Simulation summary

transition-state theory on rev-vdW-DF2//r2SCAN+rVV10 predicts that the reaction O-H* + Ru(cymene)(chd) → O-Ru(chd)(cymene·H)* (Ru(cymene)(chd) = (1,3-cyclohexadiene)(p-cymene)ruthenium) at a full inhibitor layer of (dimethylamino)trimethylsilane (bound by SiMe3(NMe2) + H* → SiC3H9* + C2H7N; 2.8 per nm²), less one molecule per cell, on amorphous SiO2 with 4.1 OH/nm² (10 Pa gas pressure, 1.45 nm² cell) (remark: not checked against measurements; one patch of a glass that a learned potential made; the product can fall back, so it assumes a further step that takes 1 s; the slab has a lower form; with estimated vibrations) has a log10 of the net rate per site in s⁻¹ at 150 °C, ignoring competing reactions of -24.2, a log10 of the net rate per site in s⁻¹ at 250 °C, ignoring competing reactions of -22.7 and a log10 of the net rate per site in s⁻¹ at 350 °C, ignoring competing reactions of -21.7.
r2SCAN+rVV10+SOC gives Hf adatom on a freestanding 1T-phase HfSe2 monolayer (remark: such values missed their lab check) a (0/1-) CTL above the VBM of 0.75 eV, a (0/1-) CTL below the CBM of 0.03 eV and an ε(0/-1) vs. vacuum of -4.96 eV.
PBE0-D3(BJ) gives the gas-phase reaction RhCp(C2H4)2 → Rh(C2H4)2 + Cp (remark: not checked against measurements) a bond dissociation enthalpy, ΔH_298 of 330.2 kJ/mol and a reaction entropy at 298 K and 1 bar of 197 J/(mol K).
r2SCAN-D4//ωB97X-D3(BJ) predicts that the gas-phase dissociative electron attachment e⁻ + Hf(NMe2)3(OEt) → Hf(NMe2)2(OEt)⁻ + NMe2 (remark: not checked against measurements) has a thermodynamic energy threshold E_thr at 0 K of 3.73 eV.